When Na_Al in sapphire (Al2O3) (charge -1, spin 1/2, about C1 symmetry, nucleus: Na with 6 O at 2.04 to 2.25 Å, part of the defect, 2.1 Å from the atom with the most spin) is calculated with HSE06 (remark: the isotropic part lacks core polarization), the principal ²³Na hyperfine value (smallest in size) is -2.09 MHz, the principal ²³Na hyperfine value (middle in size) is -2.12 MHz and the principal ²³Na hyperfine value (largest in size) is 20.0 MHz.
We ran HSE06 on the Zn_Si–Na_i pair in Si (charge 0, spin 1/2, about Cs symmetry, nucleus: Na with 1 Zn at 2.50 Å and 9 Si at 2.54 to 2.83 Å, part of the defect, 2.77 Å from the atom with the most spin) (remark: probably depends on the cell's size; the isotropic part lacks core polarization) and found that its principal ²³Na hyperfine value (smallest in size) is 0.39 MHz, its principal ²³Na hyperfine value (middle in size) is -5.53 MHz and its principal ²³Na hyperfine value (largest in size) is -5.75 MHz.